Simulation summary

When CH₃C(N)NC* dissociation into CH₃CN* and CN* on Ir(111) is calculated with r2SCAN+rVV10//rev-vdW-DF2 (remark: not checked against measurements), the reaction energy (each species adsorbed separately) is 0.34 eV. When the reaction MoO2Cl2 → MoO2Cl* + Cl* at a full inhibitor layer of C6H6 (bound by C6H6 → C6H5* + ½ H2; 2.6 per nm²), less one molecule per cell, on Mo(110) (clean surface) (lateral cell area: 1.54 nm²) is calculated with optB88-vdW//r2SCAN+rVV10 (remark: not checked against measurements), the reaction energy (from the separated reactants to the adsorbed products) is -4.96 eV.